Simulation summary

r²SCAN+rVV10 run on MnAsS₄ (C2/m) finished: magnetisation = 0.23 T, spin polarisation at Fermi level = -11 %